First-principles data

With transition-state theory on r2SCAN+rVV10 (no better than guessing on published processes), we obtain for the initial uptake of tetrakis(dimethylamido)hafnium after the inhibitor 3-hexyne (100 Pa; a full layer wherever it stays) on adsorbate-free TiN(100) paired with non-crystalline HfO<sub>2</sub> bearing 6.7 OH per square nanometre (precursor gas at 10 Pa) (remark: this method missed its lab check on sticking probabilities; first steps on ideal surfaces, not a film's selectivity; one patch of a glass that a learned potential made; this approach missed its lab check on selectivity; uptake on TiN(100) is rough) a log10 of the uptake rate on TiN(100) over that on HfO2 (150 °C) of -23.1, a log10 of the uptake rate on TiN(100) over that on HfO2 (250 °C) of -20.9 and a log10 of the uptake rate on TiN(100) over that on HfO2 (350 °C) of -19.4.